At the r²SCAN+rVV10 level, cubic I6Rb2Ti (Fm-3m) shows a magnetic moment of 0.0 Bohr magnetons per atom.
According to r²SCAN+rVV10, a trigonal CoIrNa2S4(01-14) slab (P-3m1) (no spin) has a surface energy σ of 0.8 J m-2.
At the r²SCAN level, Ge, doped with 10^20.37 cm⁻³ Ga, grown at 900 °C (remark: in holes, at the solubility limit) shows a log₁₀(doping limit/cm⁻³) of 20.94.
Measurements on In2O5Ti (Pnma) find a density of 6.25 g/cm³ (measured density). At the r²SCANh level, orthorhombic In2O5Ti (Pnma) shows a calculated Eg (direct) of 3.64 eV and a mass per unit volume of 6.30 g/cc.